[DFT-HSE06] LiOH (P4/nmm): computed minimum vertical gap between the valence and conduction bands = 6.04 eV
[DFT-r2SCAN] O4PSc (Cmcm): E_f = -3.10 eV atom⁻¹
[DFT-r2SCAN] B4HoSc (P6/mmm): intraband plasma energy at the r2SCAN level = 5.24 eV, r2SCAN square-wire resistivity ρ (w = 8 nm, T = 300 K) = 22.3 micro-ohm cm, Ziman resistivity ρ_e-ph at T = 77 K (r²SCAN) = 0.89 micro-ohm cm, phonon-limited temperature coefficient of resistivity α (300 K) = 0.50 % per K, r2SCAN Drude scattering time τ at 300 K = 14.3 fs, r2SCAN electrical resistivity anisotropy ratio (max/min) = 1.33
[DFT-r2SCAN] Ga2Pd3Sr (P6/mmm): E_f = -0.81 eV atom⁻¹